Calculated properties

crystal & symmetry & theory & result \\
\hline
CaYSi$_{3}$ & Cmcm & r2SCAN meta-GGA & interband ε2 (0.5 eV) 69; interband ε2 (0.75 eV) 35; interband ε2 (1 eV) 35; interband ε2 (1.25 eV) 30; interband ε2 (1.5 eV) 22; interband ε2 (2 eV) 15 \\
Sr$_{2}$Cu$_{3}$SnGe$_{4}$ & P$\bar{4}$m2 & r2SCAN meta-GGA & interband ε2 (0.5 eV) 57; interband ε2 (0.75 eV) 26; interband ε2 (1 eV) 21; interband ε2 (1.25 eV) 15; interband ε2 (1.5 eV) 15; interband ε2 (2 eV) 18 \\
Mn3Fe4V6O24 & P-1 & r²SCAN+U & electrons per atom (filled shells, Mn 3d) 5.1; band centre from the valence band top (filled shells, Mn 3d) -2.55 eV; electrons per atom (filled shells, Fe 3d) 5.6; band centre from the valence band top (filled shells, Fe 3d) -6.74 eV; electrons per atom (filled shells, V 3d) 2.9; band centre from the valence band top (filled shells, V 3d) -4.38 eV \\
hexagonal rubidium magnesium fluoride & - & r2SCAN meta-GGA & electrons per atom (filled shells, Rb 4p) 6.0; band centre from the valence band top (filled shells, Rb 4p) -6.58 eV; electrons per atom (filled shells, F 2p) 5.8; band centre from the valence band top (filled shells, F 2p) -1.20 eV \\
Rb$_{3}$Mn$_{2}$Br$_{4}$Cl$_{3}$ & Immm & r²SCAN+U+rVV10 shifted to the HSE06 gap & onset of direct absorption at 1 per μm 5.23 eV; computed onset above band gap 0.29 eV; onset of direct absorption at 10 per μm 5.40 eV; direct absorption at 589 nm 0.00 per μm; efficiency of an ideal solar cell 0.5 μm thick by direct absorption 0.0 % \\
SrIn$_{2}$Bi$_{2}$ & Cmcm & r²SCAN+rVV10 & states at the Fermi level 0.44 per eV per atom \\
K$_{2}$C$_{4}$O$_{2}$S$_{2}$·2H$_{2}$O & P2$_{1}$/c & r²SCAN+rVV10 & electron mass (along c) 0.26 m_e; electron mass (along b) 1.4 m_e \\
Sr$_{6}$AgZn$_{5}$ & Cmmm & r2SCAN meta-GGA & states at the Fermi level 0.66 per eV per atom \\
C$_{16}$H$_{18}$Se$_{2}$ & P$\bar{1}$ & r²SCAN+rVV10 & distance to the next valence band 0.15 eV \\
ScHf$_{2}$N$_{2}$ & Immm & r2SCAN meta-GGA & absorption of a small sphere in water (400 to 700 nm) 18 μm²/μm³; absorption of a small sphere in water (700 to 1350 nm) 9.1 μm²/μm³ \\
YAuSb & P6$_{3}$/mmc & r2SCAN meta-GGA & computed band gap with spin-orbit coupling 0.00 eV \\
CaGeO$_{2}$(OH)$_{2}$ & Cc & r2SCAN meta-GGA & mean Bader charge (Ca) 1.66 e; mean Bader charge (Ge) 2.43 e; mean Bader charge (O) -1.34 e; mean Bader charge (H) 0.63 e \\